Interstitial Ni in aluminum antimonide (charge state q = 0) was studied in PBEsol, where its radial distance R of the 3 nearest Al atoms from Ni equals 2.51 angstrom, its longitudinal force constant ΦL(Ni–Al) for the 3 Al atoms nearest to Ni equals 1.5 eV/Å², its radial distance R of the 3 nearest Sb atoms from Ni equals 2.60 angstrom and its longitudinal force constant ΦL(Ni–Sb) for the 3 Sb atoms nearest to Ni equals 2.6 eV/Å².